free-standing (001) slab of antipolar orthorhombic (Pbca) Hf0.5Zr0.5O2 with 6 cation layers, indexed on a 10.0 × 5.2 × 5.1 Å cell, Hf and Zr in alternate planes, with 2 × (O replaced by NH) on each face per 53 Å² cell
functional: one-shot HSE06 on r²SCAN+rVV10 orbitals and geometries
remark: not checked against measurements
γ_surf (mean of both faces, relative to the crystal and free NH3 and H2O at 0 K): 2.4 J m⁻²
relative energy ΔE with the bulk m-phase (P21/c) and isolated NH3 and H2O at 0 K as reference states: 702.4 meV per cation
total energy of the corresponding bulk phase relative to the bulk m-phase (P21/c): 55.1 meV per cation